r2SCAN meta-GGA run on underdense amorphous InGaZnO4 of density 5.24 g/cm³, Zn atom (neighbours O at 1.99, 2.02, 2.06, 2.07 and 2.19 Å; nearest metal Ga at 2.63 Å), melt-quench model no. 5, without defects (remark: not checked against measurements; a learned potential made the glass) finished: initial-state Zn 1s binding-energy shift (relative to its element's mean in the defect-free film) = -0.04 eV